Calculated properties

When Hf2ZrSSe5 (P3m1) is calculated with rVV10, the lowest q = 0 optical phonon frequency ν_opt (minus sign if imaginary) is 18.16 cm-1.